DFT results

| compound | symmetry | method | G-modulus [GPa] | Young's modulus E [GPa] |
|---|---|---|---|---|
| L12 InZr₃ | - | DFT-r2SCAN | 55 | 140 |
| Cu24FeSn4W3S32 | I-42m | DFT-r2SCAN | 26 | 71 |
| NbNiSi | Pnma | r2SCAN+rVV10 | 106 | 276 |
| Al₁₂N₂₄Sc₁₁Tl | No. 6 | DFT-r2SCAN | 63 | 168 |